Computed values

trigonal Hf3SnS8 [P-3m1, No. 164], neutral interstitial H (H_{i}), cell size N_atoms = 36
functional: PBE+D3(BJ)
largest shift of a host atom: 0.214 Å

In2GaN3 [Imm2], neutral H interstitial, 30-atom cell
functional: PBEsol
largest shift of a host atom: 0.566 Å

tetragonal Na2HgO2 [I4/mmm, No. 139], neutral interstitial F (F_{i}), cell size N_atoms = 25
functional: PBE
largest shift of a host atom: 0.132 Å

trigonal Ge2Si [P3m1, No. 156], neutral Si self-interstitial (Si_{i}), cell size N_atoms = 36
functional: PBE
largest shift of a host atom: 2.259 Å

trigonal MgCdZn2S4 [P3m1, No. 156], neutral S self-interstitial (S_{i}), +1.5% biaxial strain in the (0001) plane, 32-atom supercell
functional: PBEsol
largest shift of a host atom: 1.173 Å

hexagonal TaWTe4 [P-6m2, No. 187], neutral W self-interstitial (W_{i}), cell size N_atoms = 24
functional: rev-vdW-DF2
largest shift of a host atom: 0.450 Å

tetragonal WSi2 [I4/mmm, No. 139], neutral interstitial H (H_{i}), +1% biaxial strain in the (001) plane, 27-atom supercell
functional: PBE
largest shift of a host atom: 0.153 Å

trigonal HfZrSn2S4Se4 [P3m1, No. 156], neutral interstitial O (O_{i}), cell size N_atoms = 36
functional: rev-vdW-DF2
largest shift of a host atom: 0.722 Å

rhombohedral Pt [R-3m, No. 166], neutral interstitial C (C_{i}), +2.4% biaxial strain in the (111) plane, 27-atom supercell
functional: LDA
largest shift of a host atom: 0.076 Å

rhombohedral K2ClBr [R-3m, No. 166], neutral interstitial Cu (Cu_{i}), cell size N_atoms = 28
functional: PBEsol
largest shift of a host atom: 0.308 Å

orthorhombic YAlO3 [Imma, No. 74], neutral interstitial Li (Li_{i}), cell size N_atoms = 40
functional: r2SCAN
largest shift of a host atom: 0.440 Å

cubic BAs [F-43m], neutral Li interstitial, 54-atom cell
functional: PBE
largest shift of a host atom: 0.055 Å

orthorhombic SnSi3Ge4 [Amm2, No. 38], neutral Si self-interstitial (Si_{i}), cell size N_atoms = 32
functional: PBE
largest shift of a host atom: 0.203 Å

hexagonal MoN [P6_3/mmc, No. 194], neutral interstitial C (C_{i}), cell size N_atoms = 32
functional: PBEsol
largest shift of a host atom: 0.834 Å

trigonal In4Ga3AlN8 [P3m1, No. 156], neutral In self-interstitial (In_{i}), cell size N_atoms = 48
functional: r2SCAN
remark: doubtful: the cell, or its vacuum, may be too small for this result
largest shift of a host atom: 1.938 Å

tetragonal HfSnSi2O8 [I-4m2, No. 119], neutral O-site vacancy (VO) (2-fold site), cell size N_atoms = 36
functional: PBE
largest shift of a host atom: 0.248 Å

monoclinic Pb7S2Te5 [C2/m, No. 12], neutral Pb self-interstitial (Pb_{i}), cell size N_atoms = 42
functional: PBEsol
largest shift of a host atom: 1.205 Å

Hf2NP [R-3m], neutral Hf interstitial, 28-atom cell
functional: PBE
largest shift of a host atom: 0.584 Å

hexagonal CaFeOS [P6_3mc, No. 186], neutral Fe-site vacancy (VFe), cell size N_atoms = 32
functional: PBEsol
remark: not the ground state
largest shift of a host atom: 0.394 Å

wurtzite BeTe, neutral Be self-interstitial (Be_{i}), cell size N_atoms = 48
functional: PBEsol
largest shift of a host atom: 0.092 Å

3C-SiC, neutral C self-interstitial (C_{i}), cell size N_atoms = 54
functional: LDA
largest shift of a host atom: 0.646 Å

alpha-ZrSi [Pnma, No. 62], neutral Si self-interstitial (Si_{i}), cell size N_atoms = 32
functional: PBE
largest shift of a host atom: 0.316 Å

trigonal ZnI2O6 [P3, No. 143], neutral interstitial Li (Li_{i}), cell size N_atoms = 27
functional: PBE+D3(BJ)
largest shift of a host atom: 1.994 Å

In3P2As [P3m1], neutral In interstitial, 24-atom cell
functional: PBE
remark: doubtful: the result may have an error that comes from the set-up or the analysis
largest shift of a host atom: 2.964 Å

rhombohedral Mg2SnGeO6 [R3, No. 146], neutral Ge self-interstitial (Ge_{i}), cell size N_atoms = 40
functional: PBE
largest shift of a host atom: 0.688 Å

monoclinic Ir3SnO8 [P2/m, No. 10], neutral interstitial N (N_{i}), cell size N_atoms = 24
functional: PBEsol
largest shift of a host atom: 0.730 Å

1T'-TaTe2 [C2/m], neutral O interstitial, 27-atom cell
functional: PBE+D3(BJ)
largest shift of a host atom: 0.594 Å

monoclinic W3MoS4Te4 [Pm, No. 6], neutral interstitial H (H_{i}), cell size N_atoms = 24
functional: r²SCAN+D3(BJ)
largest shift of a host atom: 0.249 Å

Hf3ZrCN3 [Pmm2], neutral B interstitial, 32-atom cell
functional: PBEsol
largest shift of a host atom: 1.485 Å

cubic ZnCdIn4O8 [F-43m, No. 216], neutral Cd self-interstitial (Cd_{i}), cell size N_atoms = 28
functional: PBEsol
largest shift of a host atom: 1.673 Å

BaPtSi3 [I4mm], neutral Si interstitial, 25-atom cell
functional: PBEsol
largest shift of a host atom: 0.677 Å

monoclinic SnGeSi2O8 [C2, No. 5], neutral O-site vacancy (VO) (site 2 of 4), cell size N_atoms = 24
functional: PBE
largest shift of a host atom: 0.483 Å